Computed values

Compound; System; Method; Remark; Result
polar Pca2₁ phase of HfO2 with 6.25 cat.% Y and compensating vacancies on 1.56% of O sites, the Y filling adjacent cation planes perpendicular to b in turn; zero external stress, Hf30Y2O63 periodic cell, one domain, index 1 for the long axis and 3 for the polar axis, pointing along P relative to fluorite; HSE06; not checked against measurements; "piezoelectric tensor element e33 -1.40 C m⁻²; piezoelectric tensor element e31 -1.84 C m⁻²; piezoelectric tensor element e32 -1.48 C m⁻²; piezoelectric tensor element e15 -0.31 C m⁻²; piezoelectric tensor element e24 0.49 C m⁻²"
cation-codoped polar orthorhombic HfO2 containing La (3.12% of cation sites) and P (3.12% of cation sites); fully relaxed (zero stress), one Hf30LaPO64 SQS realization, single ferroelectric domain, Voigt axes 1 ∥ long lattice vector and 3 ∥ P counted from fluorite; r2SCAN; not checked against measurements; "piezoelectric tensor element e33 -1.16 C m⁻²; piezoelectric tensor element e31 -2.01 C m⁻²; piezoelectric tensor element e32 -1.44 C m⁻²; piezoelectric tensor element e15 -0.24 C m⁻²; piezoelectric tensor element e24 0.62 C m⁻²"
wurtzite-structure ZnS with 25% of its cation sites occupied by Mg; zero pressure, one Zn36Mg12S48 SQS, single-domain state; r²SCAN+rVV10; not checked against measurements; "piezoelectric tensor element e33 0.34 C m⁻²; piezoelectric tensor element e31 -0.20 C m⁻²; piezoelectric tensor element e15 -0.16 C m⁻²; piezoelectric stress constant e31,f of a clamped thin film -0.32 C m⁻²"
cation-codoped polar orthorhombic ZrO2 containing Mg (6.25% of cation sites) and Ta (12.5% of cation sites); fully relaxed (zero stress), one Zr26Ta4Mg2O64 SQS realization, single ferroelectric domain, Voigt axes 1 ∥ long lattice vector and 3 ∥ P counted from fluorite; r2SCAN; not checked against measurements; "piezoelectric tensor element e33 -1.64 C m⁻²; piezoelectric tensor element e31 -2.61 C m⁻²; piezoelectric tensor element e32 -2.00 C m⁻²; piezoelectric tensor element e15 -0.37 C m⁻²; piezoelectric tensor element e24 0.72 C m⁻²"
polar orthorhombic (Pca21) Hf0.5Zr0.5O2 with Ag on 6.25% of the cation sites and compensating vacancies on 4.69% of the O sites; fully relaxed (zero stress), one Hf15Zr15Ag2O61 SQS realization, single ferroelectric domain, Voigt axes 1 ∥ long lattice vector and 3 ∥ P counted from fluorite; HSE06; "not checked against measurements; functionals disagree widely"; piezoelectric tensor element e33 -0.33 C m⁻²
wurtzite ZnO with Cd on 8.33% of the cation sites; (0001) film at 0% biaxial strain, one quasi-random Zn44Cd4O48 cell, single domain; LDA; not checked against measurements; "piezoelectric tensor element e33 1.35 C m⁻²; piezoelectric tensor element e31 -0.69 C m⁻²; piezoelectric tensor element e15 -0.54 C m⁻²; piezoelectric stress constant e31,f of a clamped thin film -1.43 C m⁻²"
wurtzite-structure GaN containing 4.17 at.% beryllium and 4.17 at.% germanium relative to total cations; zero pressure, one Ga44Be2Ge2N48 SQS, single-domain state; PBEsol; not checked against measurements; "piezoelectric tensor element e33 0.71 C m⁻²; piezoelectric tensor element e31 -0.41 C m⁻²; piezoelectric tensor element e15 -0.27 C m⁻²; piezoelectric stress constant e31,f of a clamped thin film -0.58 C m⁻²"
polar orthorhombic (Pca21) Hf0.5Zr0.5O2 with Tb on 6.25% of the cation sites and compensating vacancies on 1.56% of the O sites; fully relaxed (zero stress), one Hf15Zr15Tb2O63 SQS realization, single ferroelectric domain, Voigt axes 1 ∥ long lattice vector and 3 ∥ P counted from fluorite; LDA; not checked against measurements; "piezoelectric tensor element e33 -1.57 C m⁻²; piezoelectric tensor element e31 -0.93 C m⁻²; piezoelectric tensor element e32 -1.50 C m⁻²; piezoelectric tensor element e15 -0.11 C m⁻²; piezoelectric tensor element e24 0.72 C m⁻²"